Computed values

Within DFT-HSE06, Mg2Cd2HgTe5 in R3m (-3.6% (0001) biaxial strain) is found to have a lattice constant a of 4.453 Å, a lattice constant c of 58.00 Å, a density of 5.563 g/cm³, a mean distance to the nearest neighbour of 2.780 Å, a shortest distance from Cd to its first shell of neighbours of 2.791 Å and a longest distance from Cd to its first shell of neighbours of 2.826 Å.
Within DFT-PBEsol, CoPt2Ni in P4/mmm is found to have a lattice constant a of 3.790 Å, a lattice constant c of 3.597 Å, a density of 16.32 g/cm³ and a mean distance to the nearest neighbour of 2.612 Å.